DFT results

CoNi$_{3}$Ge$_{2}$Si$_{2}$ (Pm) was studied in PBEsol, where its N(E) within ~0.2 eV of E$_{F}$ equals 0.282 states/eV per atom, its isotropic shear modulus μ (Hill approximation) equals 73.90 GPa and its VRH Young's modulus equals 194.7 GPa.
Within PBE, RuCo3GeSi3 (R3) (+1.5% biaxial strain in the (0001) plane) is found to have a N(E) within ~0.2 eV of E$_{F}$ of 0.607 states/eV per atom, an electron spin polarization in an energy window around E$_{F}$ of -53.74 % and a largest local spin magnetic moment μ$_{spin}$ of 0.288 μ_B.